Simulation summary

NiIn4 intermetallic (space group Pm-3m, cubic) was studied in DFT-r2SCAN, where its DOS within ~0.2 eV of E_F equals 0.513 states/eV per atom.
NbAl intermetallic (space group P6_3/mmc, hexagonal) was studied in DFT-HSE06, where its DOS within ~0.2 eV of E_F equals 0.409 states/eV per atom and its ⟨v_F⟩ equals 6.358 10⁵ m/s.
MgYAu2 intermetallic (space group Fm-3m, cubic) was studied in HISS, where its DOS within ~0.2 eV of E_F equals 0.482 states/eV per atom and its ⟨v_F⟩ equals 8.746 10⁵ m/s.
Within DFT-r2SCAN, NiAl4 intermetallic (space group R-3m, rhombohedral) is found to have a DOS within ~0.2 eV of E_F of 0.353 states/eV per atom.
Within MS0, HfPt6Ga intermetallic (space group P4/mmm, tetragonal) is found to have a DOS within ~0.2 eV of E_F of 0.499 states/eV per atom.
Within r²SCAN+rVV10, CaNiGa2 intermetallic (space group Cmcm, orthorhombic) (same cell size and shape as CaZnGa2) is found to have a DOS within ~0.2 eV of E_F of 0.497 states/eV per atom.
As2Ga3N (space group P3m1, trigonal) (+2.4% biaxial strain parallel to (10-10)) was studied in rSCAN, where its DOS within ~0.2 eV of E_F equals 0.081 states/eV per atom.
Within MS1, CaAg3Ga intermetallic (space group I4mm, tetragonal) (same cell size and shape as SrAg3Ga) is found to have a DOS within ~0.2 eV of E_F of 0.402 states/eV per atom.